Computed values

ZnCdS2 (P-4m2) by PBE → energy of mixing ΔE<sub>mix</sub> (reference states: ZnS and CdS, both in space group F-43m) 16.11 meV per atom